Task: estimate the r²SCAN result for a regular Si-O bond near the interface of HfO<sub>2</sub> on Si(001) (0.4 Å into the Si from interface 1, the upper (001) face of Si against HfO2, total charge 0, reaction: among the atoms of Si-O + HF, a step that breaks Si-O, Hf-O, O-Hf, O-H, Hf-F, Hf-O, O-Hf, Hf-O and Hf-F and forms Si-F, O-H, O-Hf, O-Hf, Hf-O, Hf-O and O-Hf) (remark: one path at one site in one model; a more direct path may be much lower; may include a change elsewhere in the stack; not checked against measurements).
Answer: forward barrier 2.57 eV and reverse barrier 0.28 eV

Q: What does HSE give for Si dangling bond back-bonded to two Si and one O near the Al<sub>2</sub>O<sub>3</sub>/Si(001) interface (0.6 Å into the Si from interface 2, the lower (001) face of Si against Al2O3, total charge 0, reaction: Si• + HCl → Si-Cl + H) (remark: one path at one site in one model; the released atom ends up bonded, not free; an end point may not be fully relaxed; more than one step, with one saddle converged; not checked against measurements)?
A: The forward barrier is 0.17 eV and the reverse barrier is 1.31 eV.

Q: What does r2SCAN+rVV10 give for a regular Al-O bond near the interface of Al2O3 on GaN(0001) (1.1 Å into the amorphous Al2O3 from interface 2, the N face, (000-1), of GaN against Al2O3, total charge 0, reaction: Al-O + H2 → Al-H + H-O) (remark: one path at one site in one model; not checked against measurements)?
A: The forward barrier is 1.77 eV, the reverse barrier is 0.32 eV and the reaction energy (final less initial state) is 1.45 eV.

Task: estimate the HISS result for an N dangling bond (backed by three Ga) near the interface of Si3N4 on the polar faces of Al0.25Ga0.75N (0.9 Å into the Al0.25Ga0.75N from interface 2, the N face, (000-1), of Al0.25Ga0.75N against Si3N4, total charge 0, reaction: N-H → bare N + H on a nearby anion) (remark: one path at one site in one model; not checked against measurements).
Answer: forward barrier 0.58 eV, reverse barrier 0.46 eV and reaction energy (final less initial state) 0.13 eV

Q: What does HISS give for an O vacancy near the interface of amorphous SiO2 on rutile SnO2(101) (1.9 Å into the rutile SnO2 from interface 1, total charge 0, reaction: the O vacancy + H2 → 2 H on its cations) (remark: one path at one site in one model; the H2 is bound to the site; not checked against measurements)?
A: The forward barrier is 0.13 eV, the reverse barrier is 1.73 eV and the reaction energy (final less initial state) is -1.60 eV.

Task: estimate the HSE result for a Si dangling bond (backed by two Si and one Ge, a model of the Pb1 centre) near the interface of SiO<sub>2</sub> on Si<sub>0.75</sub>Ge<sub>0.25</sub>(001) pseudomorphic to Si (1.0 Å into the Si0.75Ge0.25 from interface 1, total charge 0, reaction: Si• + H2S → Si-SH + H) (remark: one path at one site in one model; the bonds that change differ from those named; an end point may not be fully relaxed; not checked against measurements).
Answer: forward barrier 1.63 eV, reverse barrier 0.15 eV and reaction energy (final less initial state) 1.48 eV

Q: What does HSE give for an O-vacancy defect near the HfO<sub>2</sub>(100) (orthorhombic)/SiO<sub>2</sub> (amorphous) interface (0.3 Å into the orthorhombic HfO2 from interface 1, total charge 0, reaction: the O vacancy + H2 → 2 H on its cations) (remark: one path at one site in one model; the bonds that change differ from those named; not checked against measurements)?
A: The forward barrier is 1.43 eV, the reverse barrier is 1.91 eV and the reaction energy (final less initial state) is -0.48 eV.

Q: What does HISS give for O-vacancy defect near the interface of an amorphous Hf<sub>0.5</sub>Zr<sub>0.5</sub>O<sub>2</sub> film on amorphous SiO<sub>2</sub> (5.4 Å into the amorphous SiO2 from interface 1, total charge 0, reaction: Si-Si + H2 → Si-H + H-Si) (remark: one path at one site in one model; not checked against measurements)?
A: The forward barrier is 3.51 eV.

Task: estimate the RPBE result for a near-interface Ga dangling bond backed by three As, HfO<sub>2</sub> on GaAs(110) (1.0 Å into the GaAs from interface 1, the upper (110) face of GaAs against HfO2, total charge 0, reaction: Ga-H → bare Ga + H in a nearby bond) (remark: one path at one site in one model; the bonds that change differ from those named; not checked against measurements).
Answer: forward barrier 1.58 eV, reverse barrier 0.62 eV and reaction energy (final less initial state) 0.97 eV

Task: estimate the HSE result for a near-interface Ge dangling-bond defect backed by one Ge and two Si at SiO<sub>2</sub> on relaxed Si<sub>0.25</sub>Ge<sub>0.75</sub>(001) (0.9 Å into the Si0.25Ge0.75 from interface 1, total charge 0, reaction: Ge-H + HF → Ge-F + H2) (remark: one path at one site in one model; an end point may not be fully relaxed; not checked against measurements).
Answer: forward barrier 1.86 eV, reverse barrier 0.97 eV and reaction energy (final less initial state) 0.89 eV

Q: What does HSE give for a non-defective Al-O bond near the Al<sub>2</sub>O<sub>3</sub>-on-In<sub>0.5</sub>Ga<sub>0.5</sub>As(110) interface (1.8 Å into the amorphous Al2O3 from interface 1, the upper (110) face of In0.5Ga0.5As against Al2O3, total charge 0, reaction: Al-O + H2 → Al-H + H-O) (remark: one path at one site in one model; may include a change elsewhere in the stack; not checked against measurements)?
A: The forward barrier is 0.71 eV, the reverse barrier is 0.12 eV and the reaction energy (final less initial state) is 0.59 eV.

Task: estimate the HSE06+D3(BJ) result for an O vacancy near the interface of a-HfO<sub>2</sub> on ML WS<sub>2</sub> (6.1 Å into the amorphous HfO2 from interface 1, total charge 0, reaction: the O vacancy + H2 → 2 H on its cations) (remark: one path at one site in one model; the H2 is bound to the site; not checked against measurements).
Answer: forward barrier 0.12 eV, reverse barrier 1.67 eV and reaction energy (final less initial state) -1.56 eV

Task: estimate the r2SCAN+rVV10 result for a regular Si-O bond near the interface of Al2O3 on 4H-SiC(0001) (0.0 Å into the amorphous Al2O3 from interface 1, the Si face, (0001), of 4H-SiC against Al2O3, total charge 0, reaction: Si-O + H2 → Si-H + H-O) (remark: one path at one site in one model; not checked against measurements).
Answer: forward barrier 2.44 eV, reverse barrier 1.16 eV and reaction energy (final less initial state) 1.27 eV

Q: What does HISS give for a silicon dangling bond back-bonded to three oxygen atoms near the interface of SiO<sub>2</sub> with Si(001) (3.1 Å into the amorphous SiO2 from interface 1, total charge 0, reaction: Si-H + H2O → Si-OH + H2) (remark: one path at one site in one model; not checked against measurements)?
A: The forward barrier is 1.86 eV, the reverse barrier is 2.60 eV and the reaction energy (final less initial state) is -0.74 eV.

Q: What does r2SCAN+rVV10 give for an O vacancy near the a-Al<sub>2</sub>O<sub>3</sub>/SnO(001) interface (7.6 Å into the SnO from interface 1, total charge 0, reaction: the O vacancy + H2 → 2 H on its cations) (remark: one path at one site in one model; not checked against measurements)?
A: The forward barrier is 0.25 eV, the reverse barrier is 1.01 eV and the reaction energy (final less initial state) is -0.76 eV.

Task: estimate the RPBE result for a regular Si–O bond near the a-SiO<sub>2</sub>/β-Ga<sub>2</sub>O<sub>3</sub>(-201) interface (1.7 Å into the amorphous SiO2 from interface 1, total charge 0, reaction: Si-O + H2 → Si-H + H-O) (remark: one path at one site in one model; the bonds that change differ from those named; an end point may not be fully relaxed; more than one step, with one saddle converged; the reactants have a lower arrangement; not checked against measurements).
Answer: forward barrier 1.05 eV